{"compound": "TaRh2Al", "space_group": "P4/mmm", "method": "PET-OMat-S (machine-learned potential)", "lowest zone-center optical phonon frequency (negative if imaginary) [cm-1]": 123.8}